Computed values

According to DFT-r2SCAN, ordered Mg0.8Cd0.2S in R-3m, #166 has a computed band gap of 2.49 eV.
According to DFT-HSE06, HfNbWO6(AsO4) in P2 (carriers: holes) (remark: or more) has a HSE06 hole effective mass along the heaviest direction of 50 m0.